surface-hydroxylated bixbyite-structured In2O3(111) bearing 3.4 bridge-bonded OH per nm², surface O atom (bonded to 2 H and In; donating 2 H bonds to O; 0.7 Å above the adsorbate-free surface's top heavy atom) beside reacted hexafluoroacetylacetone (enol) (split into C5HF6O2 (on In) and H (on O)), areal coverage of 0.56 per square nanometer | r2SCAN+rVV10 (remark: other products may be lower) | shortest O–H bond length 0.97 angstrom | longest O–H bond length 0.99 angstrom | oxygen–indium bond length 2.29 angstrom | shortest donated H···O hydrogen-bond length 1.75 angstrom
hydroxylated monoclinic ZrO2 (-111) facet with 4.5 μ-OH groups per nm², O atom (bonded to 2 H, and to Zr of the surface; donating an H bond to O) of intact adsorbed H2O, areal coverage of 0.75 per square nanometer | r2SCAN+rVV10 (remark: a bond of the surface opens) | shortest O–H bond length 0.96 angstrom | longest O–H bond length 1.04 angstrom | O–Zr(surf) bond length 2.26 angstrom | r(H···O) as hydrogen-bond donor 1.48 angstrom | height above the topmost non-hydrogen atom of the adsorbate-free surface 0.9 angstrom